Calculated properties

r2SCAN gives LiEu2SbO6 (R3, rhombohedral) a highest magnetic moment on any atom of 5.97 μB and a saturation magnetisation μ_0M_s of 1.12 T.